Simulation summary

1. ordered In₀.₅Ga₀.₅O, Cd-on-In substitution (Cd_In) in a sheet, 11.1% Cd: HSE theoretical occupied-unoccupied gap 0.000 eV
2. Al₂Mo₃Ta₃C₄ [P3m1], Si-on-Al substitution (Si_Al) (site 1 of 2), 25% Si: GGA-PBE electronic DOS in a window of about ±0.4 eV centered on the Fermi energy 0.502 states/eV per atom
3. ordered Sn₀.₃₁₂₅Ge₀.₆₈₇₅ [Pmm2], neutral vacant Sn site (Va_Sn) (site 1 of 3), 32-atom cell, Sn-rich: PET-OMat-S (machine-learned potential) defect formation enthalpy ΔH_f 2.32 eV
4. NbTaLi₂O₆ [R3]: GGA-PBEsol LiNbO₃–LiTaO₃ mixing energy (R3c endmembers as reference) 1.800 meV per atom
5. AlIn₂AsSb₂ [P3m1], Ge-on-In substitution (Ge_In) (next to 1 As and 3 Sb), under +2% of biaxial strain in the (0001) plane (on the ordered crystal's own axes), 1 in 8: GGA-PBEsol length of lattice vector a 4.516 Å, unit cell dimension c 10.64 Å, average bond length at the dopant site (4 nearest neighbors) 2.659 Å, lattice volume change on a per-atom basis -0.599 %
6. (112̄0) CsSbF₆ surface [R3̄], 3.8 Å film: DFT-LDA theoretical electronic band gap 5.46 eV
7. half-Heusler RuTaSb, neutral antisite Ta on the Sb sublattice (Ta_Sb), 24-atom cell: GGA-PBEsol avg. 1NN radial relaxation around the defect (+ outward, − inward) -0.091 Å, largest displacement magnitude among host-lattice atoms 0.091 Å
8. Al₅InN₆ [Cm], neutral vacant N site (Va_N) (site 5 of 6), 36-atom cell: GGA-PBE (remark: doubtful) total spin magnetic moment of the cell 0.326 Bohr magnetons, maximum spin magnetic moment on a single atom 0.025 Bohr magnetons